First-principles data

Q: What does r2SCAN give for neutral Rb on the Ca site (Rb_{Ca}) in Rb-Ca-Mg-Bi compound Rb₂CaMgBi₂ in P4̄m2, no. 115 (supercell size: 24 atoms)?
A: The net spin moment of the cell is 1 μB and the largest spin moment on one atom is 0.145 μB.

Q: What does PBEsol give for a neutral Fe vacancy (V_{Fe}) in Mg-Fe compound MgFe₂ in Fd3̄m, no. 227 (supercell size: 24 atoms) (remark: doubtful)?
A: The net spin moment of the cell is 23.34 μB.

Q: What does N12 give for Ba substituting for Rb in Rb2PdCl4F2 in C2/m (1 in 8) (remark: doubtful: the moment doesn't fit the electron count, so bands are partly filled on this k-mesh)?
A: The net spin moment of the cell is 0.555 μB and the largest spin moment on one atom is 0.069 μB.

Q: What does vdW-DF2 give for a neutral Mg vacancy (site 1 of 3) in Mg3CdZn3O7 in Cm (28-atom cell) (remark: doubtful: the run may have ended in a false, metastable or unconverged electronic or spin state)?
A: The net spin moment of the cell is 2 μB.

Task: estimate the OFR2 result for a neutral Cl vacancy (V_{Cl}) (site 1 of 2) in sodium strontium tin chloride (Na₂SrSnCl₆) in R3, no. 146 (supercell size: 30 atoms).
Answer: net spin moment of the cell 1 μB and largest spin moment on one atom 0.326 μB

Q: What does r2SCAN give for a substitutional Nb impurity at the Ge site (Nb_{Ge}) in kesterite Cu₂ZnGeTe₄ (site fraction 1/4)?
A: The net spin moment of the cell is 1 μB and the largest spin moment on one atom is 0.950 μB.

Q: What does LDA give for a substitutional vanadium impurity at the Mo site in sodium hexachloromolybdate(III) in P3̄1c, no. 163 (site fraction 1/4)?
A: The net spin moment of the cell is 11 μB and the largest spin moment on one atom is 2.495 μB.

Q: What does HSE06 give for a substitutional Cu impurity at the Cr site (Cu_{Cr}) in Cr-Pt-In compound CrPt₆In in P4/mmm, no. 123 (site fraction 1/4) (remark: doubtful)?
A: The net spin moment of the cell is 12.57 μB.

Task: estimate the N12 result for a neutral Tl vacancy (V_{Tl}) in sodium thallium indium sulfide (Na₂TlInS₄) in P2/m, no. 10 (supercell size: 32 atoms).
Answer: net spin moment of the cell 3 μB and largest spin moment on one atom 0.250 μB

Task: estimate the vdW-DF-cx result for a substitutional Sc impurity at the Mg site (Sc_{Mg}) in wolframite-type magnesium wolframate (site fraction 1/4).
Answer: net spin moment of the cell 1 μB and largest spin moment on one atom 0.328 μB

Task: estimate the SOGGA result for Ga substituting for Mn (6-fold site) in Mn2HfSnO6 in R3 (1 in 8) (remark: doubtful: the moment doesn't fit the electron count, so bands are partly filled on this k-mesh).
Answer: net spin moment of the cell 4.761 μB and largest spin moment on one atom 4.358 μB

Q: What does PBEsol give for H substituting for O in ZrGeO4 in I41/amd (1 in 24) (remark: doubtful)?
A: The net spin moment of the cell is 0.407 μB and the largest spin moment on one atom is 0.047 μB.

Task: estimate the PBEsol result for a neutral Al vacancy in Al3PO7 in R3m (33-atom cell).
Answer: net spin moment of the cell 2.999 μB and largest spin moment on one atom 0.516 μB

Q: What does r2SCAN+D3(BJ) give for S substituting for Cl in Ba2NCl in R-3m (1 in 7)?
A: The net spin moment of the cell is 1 μB and the largest spin moment on one atom is 0.146 μB.

Task: estimate the SCAN+rVV10 result for a neutral Ag self-interstitial (Agᵢ) in silver chromium aluminum sulfide (AgCr₄AlS₈) in F4̄3m, no. 216 (supercell size: 28 atoms) (remark: not the ground state; doubtful: the moment doesn't fit the electron count, so bands are partly filled on this k-mesh).
Answer: net spin moment of the cell 24.79 μB and largest spin moment on one atom 3.193 μB

Q: What does r2SCAN give for a substitutional B impurity at the C site (B_{C}) in manganous carbonate in P2/c, no. 13 (site fraction 1/6) (remark: not the ground state)?
A: The net spin moment of the cell is 29 μB and the largest spin moment on one atom is 4.380 μB.

Q: What does PBEsol give for V substituting for Ge (6-fold site) in CaGe2O5 in Pbam (1 in 8)?
A: The net spin moment of the cell is 1 μB and the largest spin moment on one atom is 0.794 μB.

Q: What does LDA give for F substituting for S (next to 4 Zn) in CdZn4S2Se3 in Imm2 (1 in 6) (remark: doubtful: the moment doesn't fit the electron count, so bands are partly filled on this k-mesh)?
A: The net spin moment of the cell is 0.875 μB and the largest spin moment on one atom is 0.220 μB.

Task: estimate the PBEsol result for Ca substituting for Y in YF3 in P-3c1 (1 in 6).
Answer: net spin moment of the cell 0.955 μB and largest spin moment on one atom 0.090 μB

Q: What does HLE16 give for a neutral Tl self-interstitial (Tlᵢ) in magnesium thallium fluoride (MgTlF₃) in Pm3̄m, no. 221 (supercell size: 40 atoms) (remark: doubtful)?
A: The net spin moment of the cell is 0.332 μB and the largest spin moment on one atom is 0.069 μB.

Task: estimate the PBEsol result for a neutral N vacancy (next to 2 B) in Al2B4N3P3 in C222 (48-atom cell) (remark: doubtful).
Answer: net spin moment of the cell 0.335 μB and largest spin moment on one atom 0.024 μB

Q: What does HISS give for a neutral Sr vacancy (Vac_{Sr}) (site 1 of 2) in strontium hafnium vanadium oxide (Sr₃HfV₂O₉) in P3̄m1, no. 164 (supercell size: 30 atoms)?
A: The net spin moment of the cell is 2 μB and the largest spin moment on one atom is 0.573 μB.

Task: estimate the r2SCAN result for neutral K on the Pb site (K_{Pb}) in potassium lead hafnium selenide (K₂PbHfSe₄) in P2/m, no. 10 (supercell size: 32 atoms) (remark: doubtful).
Answer: net spin moment of the cell 0.471 μB and largest spin moment on one atom 0.040 μB

Q: What does HSE06 give for the neutral O interstitial (Oᵢ) in lanthanum iron germanide (LaFe₃Ge₂) in P6₃/mmc, no. 194 (supercell size: 36 atoms) (remark: doubtful)?
A: The net spin moment of the cell is 47.94 μB.

Task: estimate the HLE16 result for a substitutional Cl impurity at the Se site (Cl_{Se}) (site 4 of 4) in MgZnSSe in Pm, no. 6 (site fraction 1/8).
Answer: net spin moment of the cell 1.001 μB and largest spin moment on one atom 0.222 μB

Task: estimate the r2SCAN result for a substitutional P impurity at the O site (P_{O}) in copper bismuth oxide (CuBiO₂) in Immm, no. 71 (site fraction 1/16).
Answer: net spin moment of the cell 1 μB and largest spin moment on one atom 0.220 μB

Task: estimate the PBEsol result for a substitutional Si impurity at the N site (Si_{N}) in P₄N₃Cl₁₁ in R3, no. 146 (site fraction 1/6).
Answer: net spin moment of the cell 1 μB and largest spin moment on one atom 0.276 μB

Q: What does LDA give for a neutral In vacancy (V_{In}) (next to 4 As) in In₂Al₄As₃Sb₃ in P3m1, no. 156 (supercell size: 48 atoms) (remark: doubtful: the moment doesn't fit the electron count, so bands are partly filled on this k-mesh)?
A: The net spin moment of the cell is 1.158 μB and the largest spin moment on one atom is 0.206 μB.

Task: estimate the PBEsol result for Rh substituting for Ca in scheelite-type CaMoO4 in I41/a (1 in 8).
Answer: net spin moment of the cell 3 μB and largest spin moment on one atom 2.162 μB

Task: estimate the LDA result for a neutral In self-interstitial (Inᵢ) in In₂Ga₂BAs₅ in Cm, no. 8 (supercell size: 50 atoms) (remark: doubtful).
Answer: net spin moment of the cell 0.000 μB and largest spin moment on one atom 0.000 μB

Q: What does r2SCAN+D3(BJ)-ATM give for Nb substituting for Zr (next to 6 S) in Zr2Sn3S7Se3 in P1 (1 in 4)?
A: The net spin moment of the cell is 1 μB and the largest spin moment on one atom is 0.466 μB.

Task: estimate the r2SCAN result for a substitutional Bi impurity at the Te site (Bi_{Te}) in Rb₂KTeH in P4/mmm, no. 123 (site fraction 1/8).
Answer: net spin moment of the cell 1 μB and largest spin moment on one atom 0.691 μB